DFT results

With r²SCAN, we obtain for tetragonal ThRuC2 (P41) a density of 10.15 g/cm^3, a formation energy with respect to competing phases of 43 meV atom⁻¹, a cohesive energy (E_coh) of 7.18 eV/atom and a total density of states (TDOS) at EF of 0.21 per eV per atom. Calculations on rock-salt HoTe (Fm-3m) with r2SCAN+rVV10 yield a density of 8.65 g/cm^3 and a total density of states (TDOS) at EF of 0.526 per eV per atom. With r²SCAN, we obtain for monoclinic KLaMgWO6 (Pc) a density of 6.45 g/cm^3, a formation energy with respect to competing phases of 17 meV atom⁻¹ and a cohesive energy (E_coh) of 6.03 eV/atom. Calculations on SrB2O3F2 (P321) with r²SCAN yield a density of 4.19 g/cm^3 and a cohesive energy (E_coh) of 6.22 eV/atom. Calculations on monoclinic MnSi2 (C2/m) with r²SCAN yield a density of 5.21 g/cm^3, a formation energy with respect to competing phases of 9 meV atom⁻¹ and a cohesive energy (E_coh) of 4.42 eV/atom. In experiments on MnSi2 (phase not stated), the density is 5.24 g/cm³ (286 K). Calculations on Cd7Sb2Te4 (P42/nmc) with r2SCAN+rVV10 yield a density of 5.98 g/cm^3, a formation energy with respect to competing phases of 16 meV atom⁻¹ and a cohesive energy (E_coh) of 2.24 eV/atom. Calculations on triclinic TiO2(HF)·H2O (P-1) with r2SCAN+rVV10 yield a density of 2.84 g/cm^3, a formation energy with respect to competing phases of 79 meV atom⁻¹ and a cohesive energy (E_coh) of 4.71 eV/atom. Calculations on rhombohedral Li2MnTe2 (R3m) with r²SCAN yield a density of 3.98 g/cm^3 and a cohesive energy (E_coh) of 3.03 eV/atom. With r2SCAN+U, we obtain for tetragonal Ti2SiO5 (I41/amd) a density of 3.60 g/cm^3 and a formation energy with respect to competing phases of -15 meV atom⁻¹. Calculations on tetragonal Ge2Se3S (I41/acd) with r2SCAN+rVV10 yield a density of 4.27 g/cm^3, a formation energy with respect to competing phases of 7 meV atom⁻¹ and a cohesive energy (E_coh) of 3.52 eV/atom. With r²SCAN, we obtain for orthorhombic W5Ni6Pd7 (Pmmm) a density of 13.75 g/cm^3, a formation energy with respect to competing phases of 52 meV atom⁻¹, a cohesive energy (E_coh) of 5.38 eV/atom and a total density of states (TDOS) at EF of 0.54 per eV per atom. Calculations on triclinic (C6H8ON5)(NO3) (P-1) with r2SCAN+rVV10 yield a density of 1.79 g/cm^3, a formation energy with respect to competing phases of 275 meV atom⁻¹ and a cohesive energy (E_coh) of 4.68 eV/atom. With r²SCAN, we obtain for trigonal Ni14Cu10Ag3 (P-3m1) a density of 9.38 g/cm^3, a formation energy with respect to competing phases of 115 meV atom⁻¹, a cohesive energy (E_coh) of 4.06 eV/atom and a total density of states (TDOS) at EF of 0.72 per eV per atom. Calculations on tetragonal ScPtAu8 (P4/m) with r²SCAN yield a density of 17.36 g/cm^3, a formation energy with respect to competing phases of 73 meV atom⁻¹, a cohesive energy (E_coh) of 3.98 eV/atom and a total density of states (TDOS) at EF of 0.40 per eV per atom. Calculations on KZr2Se4 (P21/m) with r2SCAN+rVV10 yield a density of 4.48 g/cm^3, a formation energy with respect to competing phases of -21 meV atom⁻¹, a cohesive energy (E_coh) of 5.02 eV/atom and a total density of states (TDOS) at EF of 0.37 per eV per atom. With r²SCAN, we obtain for Dy2Ir3Ga9 (Cmcm) a density of 11.03 g/cm^3, a formation energy with respect to competing phases of -62 meV atom⁻¹ and a total density of states (TDOS) at EF of 0.25 per eV per atom. With r2SCAN+U, we obtain for triclinic Cs9K3Mn2W4O24 (P1) a density of 4.70 g/cm^3 and a formation energy with respect to competing phases of 25 meV atom⁻¹. Calculations on hexagonal KBeP (P63/mmc) with r²SCAN yield a density of 2.11 g/cm^3, a formation energy with respect to competing phases of 34 meV atom⁻¹ and a cohesive energy (E_coh) of 3.25 eV/atom. Calculations on monoclinic Pb2Mn3O8 (C2/m) with r2SCAN+U yield a density of 6.77 g/cm^3 and a formation energy with respect to competing phases of 0 meV atom⁻¹. Calculations on orthorhombic Co5Si3 (Pbam) with r²SCAN yield a density of 7.58 g/cm^3, a formation energy with respect to competing phases of 6 meV atom⁻¹, a cohesive energy (E_coh) of 5.04 eV/atom and a total density of states (TDOS) at EF of 0.35 per eV per atom. Calculations on hexagonal AlTaN2 (P63/mmc) with r²SCAN yield a density of 10.35 g/cm^3, a formation energy with respect to competing phases of 100 meV atom⁻¹, a cohesive energy (E_coh) of 6.66 eV/atom and a total density of states (TDOS) at EF of 0.01 per eV per atom. With r2SCAN+rVV10, we obtain for hexagonal BaHgO2 (P6322) a density of 7.40 g/cm^3, a formation energy with respect to competing phases of 28 meV atom⁻¹ and a cohesive energy (E_coh) of 3.93 eV/atom. Calculations on tetragonal Hf3Si (P42/n) with r²SCAN yield a density of 11.82 g/cm^3, a formation energy with respect to competing phases of 39 meV atom⁻¹, a cohesive energy (E_coh) of 6.49 eV/atom and a total density of states (TDOS) at EF of 0.78 per eV per atom. With r2SCAN+U, we obtain for trigonal Ni2MoO6 (P321) a density of 5.76 g/cm^3 and a formation energy with respect to competing phases of 171 meV atom⁻¹.